DFT results

According to transition-state theory on ωB97M-V//r²SCAN+rVV10, the reaction Ge2H6(g) + H* → GeH3* + GeH4(g) (exchange with a surface group; the molecule's Ge atom gives one of its own H atoms to the leaving group, and takes the surface's) at a surface Si atom on H-terminated Si(001)-(2×1) under +1.5% in-plane strain (A = 2.44 nm² per surface cell) (remark: not checked against measurements) has a log10 r (r in s⁻¹ per free site), from the gas phase at 1 Torr and 400 °C of -7.0, a log10 r (r in s⁻¹ per free site), from the gas phase at 1 Torr and 600 °C of -4.6, a log10 r (r in s⁻¹ per free site), from the gas phase at 1 Torr and 800 °C of -3.0, a log10 r (r in s⁻¹ per free site), from the gas phase at 1 Torr and 1000 °C of -1.9, a log10[k(400 °C)/s⁻¹], starting from the adsorbed state of 0.4 and a log10[k(600 °C)/s⁻¹], starting from the adsorbed state of 3.5.

According to transition-state theory on ωB97M-V//r²SCAN+rVV10, the reaction Si2H6(g) + Cl* → SiH3* + SiH3Cl(g) (exchange with a surface group; the two bonds swap partners) at a surface Ge atom next to Si on Si(001)-(2×1)-Cl surface (A = 2.36 nm² per surface cell) (remark: not checked against measurements) has a log10 r (r in s⁻¹ per free site), from the gas phase at 1 Torr and 400 °C of -13.5, a log10 r (r in s⁻¹ per free site), from the gas phase at 1 Torr and 600 °C of -10.0, a log10 r (r in s⁻¹ per free site), from the gas phase at 1 Torr and 800 °C of -7.8, a log10 r (r in s⁻¹ per free site), from the gas phase at 1 Torr and 1000 °C of -6.3, a log10[k(400 °C)/s⁻¹], starting from the adsorbed state of -5.5 and a log10[k(600 °C)/s⁻¹], starting from the adsorbed state of -1.8.

According to transition-state theory on ωB97M-V//r²SCAN+rVV10 with a CCSD(T) cluster correction, the reaction O-SiHMe(OEt)* + H2O → O-SiHMe(OH)* + EtOH (co-reactant's ligand exchange; following O-H* + SiHMe(OEt)2 → O-SiHMe(OEt)* + EtOH; the grafted Si is bonded to one O of the surface) on amorphous SiO2 with 4.1 OH per nm² (1.45 nm² cell) (remark: r2SCAN+rVV10 missed its lab check on barriers; one patch of a glass that a learned potential made) has a log10 r (r in s⁻¹ per free site), from the gas phase at 1 Torr and 100 °C of -7.6, a log10 r (r in s⁻¹ per free site), from the gas phase at 1 Torr and 200 °C of -5.7, a log10 r (r in s⁻¹ per free site), from the gas phase at 1 Torr and 300 °C of -4.6, a log10 r (r in s⁻¹ per free site), from the gas phase at 1 Torr and 400 °C of -3.7, a log10[k(100 °C)/s⁻¹], starting from the adsorbed state of -2.3 and a log10[k(200 °C)/s⁻¹], starting from the adsorbed state of 0.5.

According to transition-state theory on HSE06-D3(BJ)//r²SCAN+rVV10, the reaction O-AlMeCl* + H2O → O-AlCl(OH)* + CH4 (co-reactant's ligand exchange; following O-H* + AlMe2Cl → O-AlMeCl* + CH4; the grafted Al is bonded to one O and two OH of the surface) on OH-terminated α-Al2O3(0001) with a bridging-OH coverage of 15.3 per nm² (A = 1.37 nm² per surface cell) (remark: r2SCAN+rVV10 missed its lab check on barriers) has a log10 r (r in s⁻¹ per free site), from the gas phase at 1 Torr and 100 °C of 0.6, a log10 r (r in s⁻¹ per free site), from the gas phase at 1 Torr and 200 °C of 0.8, a log10 r (r in s⁻¹ per free site), from the gas phase at 1 Torr and 300 °C of 1.0, a log10 r (r in s⁻¹ per free site), from the gas phase at 1 Torr and 400 °C of 1.1, a log10[k(100 °C)/s⁻¹], starting from the adsorbed state of 3.2 and a log10[k(200 °C)/s⁻¹], starting from the adsorbed state of 5.1.

According to transition-state theory on HSE06-D3(BJ)//r²SCAN+rVV10 with a ωB97M-V cluster correction, the reaction H(g) + Cl* → HCl(g) (abstraction by a radical) at a surface Ge atom on Ge(111):Cl (A = 1.25 nm² per surface cell) (remark: r2SCAN+rVV10 missed its lab check on barriers) has a log10 r (r in s⁻¹ per free site), from the gas phase at 1 Torr and 300 °C of 4.0, a log10 r (r in s⁻¹ per free site), from the gas phase at 1 Torr and 400 °C of 4.4 and a log10 r (r in s⁻¹ per free site), from the gas phase at 1 Torr and 500 °C of 4.6.

According to transition-state theory on ωB97M-V//r²SCAN+rVV10, the ligand transfer F* + Hacac → acac* + HF, which hands acac to a top Zr atom (originally bonded to 5 F and 3 O) on fluorinated monoclinic ZrO2(-111) surface at a F coverage of 18.0 nm⁻² (surface area of 1.33 nm² per cell) (remark: r2SCAN+rVV10 missed its lab check on barriers; the barrier may be largely the molecule's release from another site; the products lie above the transition state; the starting site has a lower form; the surface is metastable, as it has a lower form) has a log10 r (r in s⁻¹ per free site) from the gas phase at 1 Torr, 250 °C of 1.9, a log10 r (r in s⁻¹ per free site) from the gas phase at 1 Torr, 350 °C of 1.5, a log10 of the kinetic constant in s⁻¹ for the adsorbed molecule passing over the barrier at 150 °C of 1.0, a log10 of the kinetic constant in s⁻¹ for the adsorbed molecule passing over the barrier at 250 °C of 3.1 and a log10 of the kinetic constant in s⁻¹ for the adsorbed molecule passing over the barrier at 350 °C of 4.6.